Computed values

- Li2SrGeS4 (No. 121): DFT (LDA) (remark: without LO-TO splitting) highest-frequency Γ mode without LO–TO splitting 402 1/cm
- SnGe (No. 216): GFN1-xTB (tight binding) ΔE (vs. I-4m2 phase) 133.6 meV atom⁻¹
- NbMoN2 (No. 194): DFT (r2SCAN) DOS within ~0.2 eV of EF 0.312 states/eV per atom
- FeTaS4 (Cmmm), +1% biaxial strain in the (001) plane: SevenNet-l3i5 (machine-learned potential) energy relative to the unstrained structure 1.586 meV atom⁻¹, mean in-plane stress σ∥ (positive = tensile) 1.436 GPa
- Sc2Ta2GaAs (No. 22), +1.6% biaxial strain in the (010) plane: DFT (LDA) theoretical band gap 0.00 eV
- Al4P2AsSb (No. 25), +0.5% uniaxial strain along [100]: DFT (PBE) theoretical band gap 0.65 eV
- Cu2MgSiO4 (P-3m1): DFT (PBE) V/N 11.1 Å³ per atom
- TiO2 (No. 154): GFN1-xTB (tight binding) reciprocal of the direction-averaged inverse hole effective mass 2.647 mₑ; vs expt.: TiO2 (anatase, I41/amd): hole mass = 0.8 m_e (298 K)
- NaBa4Sb3O (No. 140): DFT (r2SCAN) (remark: doubtful: it includes the strain energy of another functional's geometry) heat of formation -1.52 eV/atom
- CSiO4 (No. 44): HSEsol theoretical minimum direct band gap 7.366 eV
- MgCd2HgTe4 (No. 6), -2.25% uniaxial strain along [010]: SevenNet-0+D3(BJ) (machine-learned potential) V/N 34.3 Å³ per atom
- SnGeSi4O12 (No. 5), -1% biaxial strain in the (001) plane: PET-OMat-S (machine-learned potential) energy relative to the unstrained structure 0.852 meV atom⁻¹, mean in-plane stress σ∥ (positive = tensile) -0.946 GPa